DFT results

formula	symmetry	case	method	remark	result
hexagonal Zr3Pt2PdZn3(10-10)	#189	18.6 Å thick layer	r2SCAN	-	density of states within about 0.2 eV of the Fermi energy 0.609 states/eV per atom
NiTeS	P3m1	sheet, 1 layer	HSE06+D3(BJ)	-	density of states within about 0.2 eV of the Fermi energy 0.321 states/eV per atom
tetragonal Nb5Cr4Al(110)	#123	8.8 Å thick layer	HISS	-	density of states within about 0.2 eV of the Fermi energy 0.518 states/eV per atom
orthorhombic SnSi4C2Ge3	#44	-	GAM	doubtful	density of states within about 0.2 eV of the Fermi energy 0.120 states/eV per atom
orthorhombic TaRh2(010)	#63	11.9 Å thick layer	HSE06	-	density of states within about 0.2 eV of the Fermi energy 0.511 states/eV per atom
ScPdAg	Cmcm	(001) surface, 10.7 Å film	PBEsol	-	density of states within about 0.2 eV of the Fermi energy 0.572 states/eV per atom
tetragonal Zr2Ta2Rh(110)	#139	9.4 Å thick layer	HSE06	-	density of states within about 0.2 eV of the Fermi energy 0.563 states/eV per atom
tetragonal Sc5Sb4S(100)	#139	8.1 Å thick layer	optB88-vdW	-	density of states within about 0.2 eV of the Fermi energy 0.496 states/eV per atom
tetragonal CaAg2Zn2	#139	-	PBEsol	-	density of states within about 0.2 eV of the Fermi energy 0.442 states/eV per atom; GH 18.65 GPa; Young's modulus (Voigt–Reuss–Hill average) 51.25 GPa; elastic stiffness c11 73.75 GPa; elastic stiffness c12 57.10 GPa; elastic stiffness c13 65.75 GPa
orthorhombic LaRhGe2(001)	#63	6.5 Å thick layer	HISS	-	density of states within about 0.2 eV of the Fermi energy 0.382 states/eV per atom
trigonal MgIn6Sn2(11-20)	#164	5.2 Å thick layer	HSE06	doubtful	density of states within about 0.2 eV of the Fermi energy 0.412 states/eV per atom
trigonal ZrCo2P2	#164	-	HSE06	-	density of states within about 0.2 eV of the Fermi energy 0.562 states/eV per atom
hexagonal CuAuO2(10-10)	#194	12.9 Å thick layer	optPBE-vdW	-	density of states within about 0.2 eV of the Fermi energy 0.827 states/eV per atom; spin polarization around the Fermi energy 2.30 %; maximum site-projected spin moment 0.421 μB
tetragonal BaPt4In6(001)	#121	10.0 Å thick layer	r2SCAN	doubtful	density of states within about 0.2 eV of the Fermi energy 0.640 states/eV per atom
trigonal Hf2Ni4ZnAl(10-10)	#164	3.5 Å thick layer	r2SCAN+rVV10	doubtful	density of states within about 0.2 eV of the Fermi energy 0.837 states/eV per atom
orthorhombic SrNiGe2(100)	#65	4.1 Å thick layer	HSE06	-	density of states within about 0.2 eV of the Fermi energy 0.359 states/eV per atom
tetragonal La2Rh2In(100)	#127	7.6 Å thick layer	HSE06	-	density of states within about 0.2 eV of the Fermi energy 0.350 states/eV per atom
Ti2TaAl3	Cmmm	(010) surface, 11.9 Å film	HSE06	-	density of states within about 0.2 eV of the Fermi energy 0.500 states/eV per atom
tetragonal CaLa4N4(001)	#87	7.9 Å thick layer	PBEsol	-	density of states within about 0.2 eV of the Fermi energy 0.754 states/eV per atom
monoclinic Sc2PtSn(010)	#11	8.8 Å thick layer	MGGAC	-	density of states within about 0.2 eV of the Fermi energy 0.450 states/eV per atom
TiPtNiZn	I-4m2	-	HSE06	doubtful: the average over energy may be far from the value at the Fermi level itself, and can even change the other way	density of states within about 0.2 eV of the Fermi energy 0.100 states/eV per atom
tetragonal MgAg2Cu(100)	#119	3.9 Å thick layer	LDA	-	density of states within about 0.2 eV of the Fermi energy 0.387 states/eV per atom
hexagonal Ni3Fe(0001)	#194	4.0 Å thick layer	SCAN+rVV10	-	density of states within about 0.2 eV of the Fermi energy 0.796 states/eV per atom; spin polarization around the Fermi energy -60.24 %; maximum site-projected spin moment 3.215 μB
rock-salt AmP(110)	-	11.9 Å thick layer	PBEsol	doubtful	density of states within about 0.2 eV of the Fermi energy 1.420 states/eV per atom